DFT results

RuCo2Ni [R3m], (11-20) surface, 6.3 Å film by DFT-PBEsol -> net magnetic moment μ 0.98 μB/atom
VTaCSe2, Br substituting for Se (next to 3 Ta) in a sheet, 12.5% Br by GAM -> density of states within about 0.4 eV of the Fermi energy 0.315 states/eV per atom
HfZrTi3N5 [#160], H_i^{0} defect, supercell of 40 atoms by DFT-r2SCAN -> density of states within about 0.4 eV of the Fermi energy 0.365 states/eV per atom
HfAuIn [#139], (110)-oriented surface, slab thickness = 7.2 Å by r2SCAN+SOC (remark: doubtful: it includes the strain energy of another functional's geometry) -> surface energy σ 1.21 J/m^2
SnBi3AsS7 [Cm] by DFT-PBEsol -> formation enthalpy -0.31 eV/atom
AgZn2BO4 [#121] by MACE-MPA-0 (machine-learned potential) -> elastic stiffness c44 68.08 GPa, VRH Poisson's ratio 0.346, longitudinal wave velocity of the polycrystalline aggregate 5.946 km s⁻¹, transverse sound velocity v_t of the polycrystalline aggregate 2.883 km s⁻¹, Debye characteristic temperature from elastic data 435.3 K
Nb2CN [#36] by SevenNet-0 (machine-learned potential) -> volume per atom 11.5 Å^3/atom
SnSi2Ge3 [#4] by v2-sregTM -> density of states within about 0.4 eV of the Fermi energy 0.093 states/eV per atom
Ti4RuFe3 [#123], (110)-oriented surface, slab thickness = 4.2 Å by r2SCAN+rVV10 -> WF 4.42 eV
V6WGe [#200], neutral vanadium on the germanium site, supercell of 32 atoms by DFT-r2SCAN -> average outward displacement of the defect's nearest neighbors -0.004 angstrom, max. displacement of host atoms 0.017 angstrom
LaPTe, (010) slab, ~8 Å thick, indexed on the ordered crystal's axes, outermost Te replaced by Se by HISS+SOC -> IP 4.39 eV
Ta2Se [#129], Pt_Ta defect (13-fold site), 1 out of 16 by rVV10 -> substitution energy E_sub -0.17 eV